DFT results

α-cristobalite SiO2(101) surface with 4.9 single silanol groups/nm², reaction O-GaEt(OH)* + H2O → O-Ga(OH)2* + C2H6 (co-reactant's ligand exchange; following O-H* + GaEt3 → O-GaEt2* + C2H6 and then O-GaEt2* + H2O → O-GaEt(OH)* + C2H6; the grafted Ga is bonded to one O and one OH of the surface), 1.63 nm² surface cell by HSE06-D3(BJ)//r2SCAN+rVV10 → calculated pre-reaction bandgap of the thin slab with surface states included 6.35 eV, highest occupied level of the slab relative to the vacuum level before the reaction -7.50 eV, pre-reaction slab LUMO (vs. vacuum) -1.15 eV, calculated band gap of the thin slab after the reaction step (surface states included, any gas-phase product removed) 6.38 eV, top of the slab's occupied states referenced to vacuum after the step once any gaseous product has left -8.21 eV, vacuum-referenced LUMO level of the slab after the step and desorption of any gaseous product -1.83 eV
clean β-Si3N4(0001) surface, etch step ClF3(g) → ClF (on 1 Si) + 2 F (each on 1 Si) (ClF3 breaking its Cl-F bond), 1.50 nm² supercell by HSE06-D3(BJ)//r2SCAN+rVV10 (remark: its electronic state is in doubt; the surface is metastable, as it has a lower form) → calculated bandgap of the thin slab with surface states in the adsorbed-product configuration 0.67 eV